First-principles data

Compound	Symmetry	System	Method	IP [eV]
ordered In0.5Ga0.5N	I-42d, #122	(001) surface plane, terminated by half a layer of N, with InGa beneath, from the bulk band edges	HSE06	6.5
NaH2AsO4·H2O	P2_1/m, #11	(101) surface plane, terminated by half a layer of H, with 2 O beneath, from the bulk band edges	r²SCAN+rVV10	7.6